Calculated properties

CdGaBiSe [P63mc]
functional: r2SCAN+rVV10
total magnetic moment per atom: 0.00 Bohr magnetons per atom

Mg5O3 [R3m]
functional: DFT-r2SCAN
total magnetic moment per atom: 0.00 Bohr magnetons per atom

Ga2Se (gallium(I) selenide) [I41/amd]
functional: r2SCAN+rVV10
total magnetic moment per atom: 0.00 Bohr magnetons per atom

AgMn2AlTe4 [I-4]
functional: r2SCAN+rVV10
total magnetic moment per atom: 0.00 Bohr magnetons per atom

Nd2Tb4O8(O2) [P21/c]
functional: r2SCAN+rVV10
remark: 4f moments left out
total magnetic moment per atom: 0.00 Bohr magnetons per atom

Zr5B3 [I4/mcm]
functional: DFT-r2SCAN
total magnetic moment per atom: 0.32 Bohr magnetons per atom

Ti2Mo [I4/mmm]
functional: DFT-r2SCAN
remark: the magnetic order is undecided
total magnetic moment per atom: 0.29 Bohr magnetons per atom

Ca3RuO5 [P-1]
functional: DFT-r2SCAN
remark: the magnetic order is undecided
total magnetic moment per atom: 0.22 Bohr magnetons per atom